Computed values

compound	space group	theory	shear modulus [GPa]	Young's modulus [GPa]
CaCoRuSi2	P4/nmm	r²SCAN	70	174
LiSrLa3ZnSb2O12	Pc, #7	r²SCAN	60	154
GeSeS	P-1, #2	r2SCAN+D4	8	20
SrIn2As2	P63/mmc	r2SCAN+rVV10	33	82